## B3 BeTe
HSE06 results
volume: 22.4 Å³ per atom